Computed values

r2SCAN shifted to the HSE06 gap gives trigonal LuHo2N3 [No. 164] a long-wavelength refractive index of 3.03, an ε_inf of 9.16, a refractive index n (λ = 589 nm) of 3.05, an optical birefringence (λ → ∞) of 0.004, a double refraction for 589 nm light of 0.002 and a photon energy hν at the 1 per micron onset of direct absorption of 1.43 eV.

r²SCAN gives cubic ZnTi3 [No. 221] an average Bader charge of Ti of 0.54 e and an average Bader charge of Zn of -1.61 e.

r²SCAN predicts that hexagonal MnZr3Hf3Te2 [No. 189] has an electron occupation of the 5s subshell per tellurium atom of 1.6, a tellurium 5s band centre (filled states only, Fermi level at zero) of -13.42 eV, an electron occupation of the 5p subshell per tellurium atom of 4.2 and a tellurium 5p band centre (filled states only, Fermi level at zero) of -5.36 eV.

r2SCAN+rVV10 gives orthorhombic CdCeRbTe3 [No. 63] an electron effective mass m* of 21.00 m0.

r²SCAN predicts that CaRh2SiP [I4mm] has a cell volume per atom of 16.1 Å³ per atom.

r²SCAN predicts that Nb6Ru5Pt [C2/m] has an interband ε2 at 3 eV of 28 and an interband ε2 at 5 eV of 15.

r²SCAN gives orthorhombic AuAg2Pd6 [No. 69] an interband ε2 at 0.5 eV of 65, an interband ε2 at 0.75 eV of 50, an interband ε2 at 1 eV of 37, an interband ε2 at 1.25 eV of 28, an interband ε2 at 1.5 eV of 24 and an interband ε2 at 2 eV of 16.

r2SCAN+rVV10 shifted to the HSE06 gap predicts that monoclinic C13H15Cl4NO4 [No. 4] has a principal index of refraction at λ = 589 nm with vibration direction 37° from c of 1.68, a refractive index at 589 nm for light polarized along b of 1.72 and a refractive index at 589 nm in a direction 34° from the a axis of 1.83.

r2SCAN+rVV10 gives triclinic C20H32Cl2CuN4O12 [No. 2] a magnetization M of 0.01 Bohr magnetons per atom.

r²SCAN predicts that tetragonal Ga10AgLa2 [No. 139] has an elastic constant C11 of 99.5 GPa, an elastic constant C12 of 71.1 GPa, an elastic constant C13 of 49.8 GPa, an elastic constant C33 of 139 GPa, an elastic constant C44 of 49.8 GPa and an elastic constant C66 of 34.1 GPa.

r2SCAN+rVV10 gives Na2NpI6 [R-3] an E_hull of 0.0 meV atom⁻¹, a cohesive energy of 3.06 eV atom⁻¹, a ρ of 4.90 g/cm^3 and an energy of formation including the spin-orbit interaction of -1.279 eV atom⁻¹.

r2SCAN+rVV10 gives C12H9ClN2O4S [Cc] an electron occupation of the 2p subshell per nitrogen atom of 2.9, a band center ε_2p − E_VBM of occupied N states of -6.10 eV, an electron occupation of the 3p subshell per sulfur atom of 1.5, a band center ε_3p − E_VBM of occupied S states of -7.39 eV, an electron occupation of the 3p subshell per chlorine atom of 5.0 and a band center ε_3p − E_VBM of occupied Cl states of -2.69 eV.